Calculated properties

DyZnGa intermetallic (P63/mmc); r2SCAN; shear modulus μ: 63.9 GPa; elastic modulus: 152 GPa; Poisson's ratio (μ): 0.19; mass density: 8.29 g/cc; bulk modulus of elasticity: 79.5 GPa; universal elastic anisotropy (A_U): 0.43
Pd4Pt intermetallic (R-3m); r2SCAN; magnetic moment on the platinum atom: 0.39 μ_B
MgVNi14 intermetallic (P4/mmm); r2SCAN; mean Mg Bader volume: 4.6 Å3; mean V Bader volume: 9.2 Å3; mean Ni Bader volume: 11.5 Å3
La2Cu3Ga2 intermetallic (C2/m); r2SCAN; imaginary part of the interband dielectric function at 0.5 eV: 67; imaginary part of the interband dielectric function at 0.75 eV: 49; imaginary part of the interband dielectric function at 1 eV: 47; imaginary part of the interband dielectric function at 1.25 eV: 33; imaginary part of the interband dielectric function at 1.5 eV: 24; imaginary part of the interband dielectric function at 2 eV: 13